Simulation summary

AlN (space group #186), ordered substitutional alloy with Si occupying 1/8 of the Al sites, WZ structure, P3m1 Al7SiN8 cell, charge state q = 0, (10-10)[-12-10] shear loading, other σ_ij = 0 | PBEsol (remark: not checked against measurements; earlier instabilities weren't tested) | ideal shear strength (ISS) taken as the first peak in true stress: 15.5 GPa | shear strain (engineering) at peak stress: 24.5 % | solute-induced relative change in the ideal shear strength (ISS) of the host: -7.5 %
InP (space group #216), fully relaxed (001)[110] shear deformation | PBEsol (remark: the same calculation in r2SCAN missed its lab check) | ideal shear strength (ISS) taken as the first peak in true stress: 8.96 GPa
Si (space group Fd-3m), under a constant hydrostatic tension of 2 GPa, in shear on (111) along [11-2], other stresses relaxed, stress and strain counted from the hydrostatic state | r2SCAN (remark: not checked against measurements) | ideal shear strength (ISS) taken as the first peak in true stress: 9.60 GPa | shear strain (engineering) at peak stress: 38.5 %
MoSi2 (space group #139), C11b phase, pure shear stress on the (010) plane in the [100] direction | r2SCAN (remark: this method missed its lab check; in r2SCAN an instability sets in before the peak) | ideal shear strength (ISS) taken as the first peak in true stress: 35.2 GPa | ideal-strength-to-shear-modulus ratio: 0.173
Ga2O3 (space group #12), beta gallium oxide type, a longest, b shortest, beta = 104 deg, shear loading on (100) parallel to [011], all other strains free to relax | r2SCAN (remark: this method missed its lab check) | ideal shear strength (ISS) taken as the first peak in true stress: 17.7 GPa | ideal-strength-to-shear-modulus ratio: 0.201